Computed values

compound; space group; system; method; remark; result
Au_6/F-TiN(111) (full F layer on the next N sites); -; lowest-energy structure found, unreacted with the surface; RPBE; "the same calculation in r2SCAN+rVV10 missed its lab check; a larger cell may hold a lower, longer shape; rests on an intact structure that is metastable against reacting with the surface; an idealized termination"; "E_4 + E_2 − E_N (adsorbed clusters, N the total number of atoms) 2.52 eV; E_3 + E_3 − E_N (adsorbed clusters, N the total number of atoms) 3.33 eV"
O dangling bond (backed by three Hf) with added H near the interface of amorphous HfO2 on monolayer WS2; -; d_int = 1.9 Å (in a-HfO₂, from interface #1); r2SCAN+rVV10; "one site in one model; a lower structure may be missing; not checked against measurements"; E_pass with H₂ molecules, E_F at midgap of monolayer WS₂, negative means exothermic -1.03 eV
SiO2 on Si0.75Ge0.25(001) strained to Si; -; "Si atom (bonded to 3 Si at 2.34 to 2.44 Å; 2.1 Å from the defect's centre; 4.9 Å into the Si0.75Ge0.25 from the interface) at a Ge vacancy (charge -2; 6.3 Å into the Si0.75Ge0.25 from the interface) in a stack"; PBEsol ΔSCF on HSE06 geometries; "atoms' shifts narrowly missed their lab check; one small model of the interface; the alloy is an ordered stand-in; the frozen core made Si's shifts 12% too large in test molecules"; final-state component of the Si 2p CLS vs. the same atom in the defect-free cell -0.23 eV
amorphous multicomponent oxide with In, Ga and Zn cations in a mole ratio of 2:1:2; -; "O atom (bonded to 2 In and 2 Zn; to 2 In, 1 Ga and 1 Zn without the defect; 2.41 Å from the defect) at an O vacancy (charge 0; the missing O was bonded to 1 In and 3 Zn; nearest metals Zn at 1.5 Å, In at 1.9 Å, Zn at 2.3 Å, Zn at 2.5 Å and Zn at 3.7 Å)"; LAK on r2SCAN geometries; "such values missed their lab check; a learned potential made the glass"; ¹⁷O quadrupole coupling C_Q (eQV_zz/h) 4.08 MHz
GaInZnO₄; R3m; antimony-for-gallium substitution, ordered model, q = +2, n_def = 1×10²⁰ cm⁻³, T = 300 K, BTE-RTA without phonon-carrier scattering; r2SCAN + T-matrix and Boltzmann transport; "this method missed its lab check on dopants that give free carriers; the defect's scattering is probably a little low; the real, disordered material conducts heat much less well"; phonon mean free path at 50% cumulative thermal conductivity 200 nm
palladium adatom on gold (100); -; -; r2SCAN+rVV10; this method missed its lab check on metal adatoms; energy of adsorption from the free atom (negative for stable adsorption) -3.825 eV
F on O's site in amorphous In-Ga oxide (In:Ga = 1:2); -; at an O site originally bonded to Ga at 1.84 Å, In at 2.11 Å, In at 2.19 Å; DD-PBE0; "a learned potential made the glass; not checked against measurements; one site in one model"; Fermi level, counted upwards from the conduction band minimum, at which the ion takes two electrons and parts into a neutral O vacancy and a distant ion (charge +1) -0.12 eV
hafnon (HfSiO₄); -; platinum interstitial, ground-state configuration along the migration path; DFT (r2SCAN); not checked against measurements; "lowest principal elastic dipole moment at charge 0 (positive sign: defect expands the lattice) 11.7 eV; middle principal value of the elastic dipole tensor P_ij at q = 0 (positive = expands the crystal) 17.3 eV; maximum eigenvalue of the elastic dipole tensor P_ij for q = 0 (positive = expansive) 22.3 eV"
wurtzite AlN with Ga on 8.33% of the cation sites and Y on 8.33% of the cation sites; -; stress-free, one quasi-random Al40Ga4Y4N48 cell, uniform polarization reversal through the layered hexagonal structure; r2SCAN+rVV10; -; "half the switched polarization along c 128.2 μC cm⁻²; mean distance moved by the anions relative to the cations 1.182 angstrom; effective anion charge averaged over the switching path -2.97 e"
the aqueous oxidation of the Si-Ge bond of Si(OH)2-Ge on an edge of a ten-atom cage cut from silicon and capped with H, as on a (100) face, with Si elsewhere (a cluster model of SiGe) by peracetic acid; -; 3 further explicit waters, etchant at 1 mol/L, multistep oxidation; ωB97M-V/C-PCM//B3LYP-D4; this method missed its lab check; "Gibbs free energy of association of the separated reactants into the reactant complex at 25 °C 18.5 kJ/mol; free energy of TS1 (Si–O formation with H transfer) relative to the isolated reactants at 25 °C 78.1 kJ/mol; relative Gibbs energy of the intermediate adduct (25 °C, separated reactants taken as zero) 75.4 kJ/mol; ΔG(isolated reactants → TS2) at 25 °C (Ge-O forms while Si-Ge and O-O break in TS2) 80.7 kJ/mol; Gibbs free energy of the product complex relative to the separated reactants at 25 °C -436.4 kJ/mol"
hexagonal La₂O₃; -; carbon-for-oxygen substitution, total spin moment of 0 μB in the +6 charge state and 1 μB in the +5 charge state, with a metastable structure in the +5 charge state; DFT (r2SCAN); "it has rearranged away from the named sites; one charge is never the lowest (negative U); an unsure charge correction; one vibration describes it poorly; such values missed their lab check"; "Huang–Rhys S of the final charge state +6 after a vertical transition at the geometry of charge state +5 47; effective vibrational quantum ħΩ at charge +6 along the generalized coordinate Q between charge states +6 and +5 16 meV; Huang–Rhys S of the final charge state +5 after a vertical transition at the geometry of charge state +6 48; effective vibrational quantum ħΩ at charge +5 along the generalized coordinate Q between charge states +6 and +5 18 meV; spectral width of the emission at T = 0 K (e⁻ capture, initial q = +6) 0.38 eV"
breakdown of HfH(NH₂)F already adsorbed on Hf/N-terminated HfN(100) into HfHF* and NH₂*; -; -; RPBE//rev-vdW-DF2; this method puts whole depositions too far uphill; reaction energy relative to isolated adsorbed species, without coadsorbate interactions 0.78 eV
Al(CH3)3 adsorbed on Al-terminated γ-TiAl(110) precovered with 19.0 Ti per nm²; -; 1.37 nm² cell; rev-vdW-DF2; "the surface itself rearranges; the layer rearranges into a lower form than its reference"; "shortest adsorbate-to-substrate Al–Ti bond distance 2.72 angstrom; shortest adsorbate-to-substrate C–Ti bond distance 2.23 angstrom; shortest adsorbate-to-substrate H–Ti bond distance 2.12 angstrom; r_max(Al–C), adsorbate-internal bonds 2.14 angstrom"
a-In-Zn-O (cation ratio In:Zn = 1:3); -; "O atom (bonded to 2 In and 1 Zn; 3.20 Å from the defect) at an O vacancy (charge +2; the missing O was bonded to 4 Zn; nearest metals Zn at 1.8 Å, Zn at 1.9 Å, Zn at 2.0 Å, Zn at 2.1 Å and Zn at 3.0 Å)"; LAK on r2SCAN geometries; "such values missed their lab check; a learned potential made the glass"; ¹⁷O quadrupole coupling C_Q (eQV_zz/h) 4.80 MHz
one-electron reduction of aqueous [WOCl₂(OH)₂(H₂O)]⁻, with uptake of one H⁺, to [WCl₂(OH)₃(H₂O)]⁻; -; -; LC-ωPBE-D3(BJ)/SMD//B3LYP-D4 with no outer waters; "the same calculation in ωB97M-V/SMD missed its lab check; the method's mean absolute error on like measurements is 0.44 V"; E⁰ vs. standard hydrogen electrode -0.57 V
oxygen interstitial (O_i) in amorphous In-Ga oxide with In:Ga = 1:5; -; at a site where it rests at charge 0 as a peroxide ion, with O bonded to Ga at 1.86 Å, Ga at 2.35 Å, and O bonded to Ga at 2.04 Å, Ga at 2.19 Å, In at 2.32 Å; HISS; "a learned potential made the glass; not checked against measurements, and a related check on crystals missed; a single hole may be bound too weakly; one site in one model; includes a lasting rearrangement of the glass"; effective correlation energy U_eff -0.99 eV
hydroxylated monoclinic ZrO2(-111), with 4.5 bridging OH per nm²; -; "surface O atom (bonded to 3 Zr, and to Hf of the adsorbate; 0.7 Å below the adsorbate-free surface's top heavy atom) beside intact adsorbed HfCp2Cl2, coverage 0.75 per nm²"; r2SCAN on r2SCAN+rVV10 geometries; "partly dissociated, with a bond stretched by over 18%; at best metastable, as a reacted form is lower; a bond of the surface opens"; "O Bader charge (ground state) -1.37 e; net Bader charge of the core-ionized oxygen atom, core-hole charge included -0.85 e"
polar orthorhombic (Pca21) HfO2 with Er on 6.25% of the cation sites and compensating vacancies on 1.56% of the O sites; -; (111) film at 0% biaxial strain, one quasi-random Hf30Er2O63 cell, uniform polarization reversal with oxygen crossing the cation planes, through Pbcm; HSE06 on r2SCAN+rVV10 geometries; not checked against measurements; switching barrier E_b 191.7 meV per formula unit
unpassivated germanium (100) in the p(2×2) tilted-dimer structure; -; "C atom (in C4H10N; bonded to 2 H, N and C; one of 2 alike) of the adsorbed product of the step SiH2(NEt2)2 → SiH2(NEt2)* + NEt2*, adsorbate coverage of 0.78 per nm²"; r2SCAN+rVV10; the product may have lower forms; "C-H bond length (min) 1.09 angstrom; longest C–H bond 1.10 angstrom; C-N bond distance 1.46 angstrom; C–C bond length 1.53 angstrom; z coordinate relative to the highest non-hydrogen atom of the slab without adsorbate 1.7 angstrom"
rhombohedral AlLaO₃; -; calcium-hydrogen pair (Ca_La–Hᵢ), charge 0, C1 symmetry, local vibrational mode: the 3rd highest of 3, a bend or wag of H across its bond to O; HSE06 at r2SCAN's lattice; -; harmonic frequency 1039 cm⁻¹
O_i point defect near the interface of a-La₂O₃ on a-SiO₂; -; 4.8 Å inward from interface 2 in amorphous SiO₂, bonded to 1 O + 1 Si at q = 0 and to 2 Si at q = -2; hybrid DFT (HSE06); "one site in one model; one charge is only metastable; includes a wider rearrangement of the stack; the defect moves or rebonds away from this site; not converged with the cell's size; its depth differs with its charge; this method missed its lab check"; "ε(-1/-2) − E_VBM, a-La₂O₃ -0.43 eV; E_c − E(-1/-2), amorphous La₂O₃ 5.15 eV; ε(-1/-2) − E_VBM, a-SiO₂ 1.78 eV; E_c − E(-1/-2), amorphous SiO₂ 5.69 eV"
MoSi₂; I4/mmm; H trapped at a vacancy of Si, H coordination: 1 Mo + 4 Si; r2SCAN+rVV10 on rescaled r2SCAN geometries; not checked against measurements; "E_b of interstitial H to the vacancy (no ZPE, E_b > 0 for attraction) 1.65 eV; vacancy trap binding energy for the hydrogen interstitial (attraction positive, r2SCAN ZPVE included) 1.72 eV"
Ni3Al; Pm-3m; randomly placed Al vacancies, 12.0 per 100 lattice sites, or 48% of the Al sites, begun with parallel moments; DFT-PBEsol; "the lattice partly rebuilt itself on relaxing; a cell changed shape, which a film might not allow"; "typical Al–Al nearest-neighbor distance 3.33 angstrom; typical shortest Al–Ni distance for each Al atom 2.41 angstrom; typical Ni–Ni nearest-neighbor distance 2.39 angstrom"
layered hexagonal (held flat) Al0.75Sc0.25N with Zn on 8.33% of the cation sites and Hf on 8.33% of the cation sites; -; stress-free, one quasi-random Al28Sc12Hf4Zn4N48 cell; DFT-PBEsol; not checked against measurements; energy relative to the wurtzite phase 44.9 meV per formula unit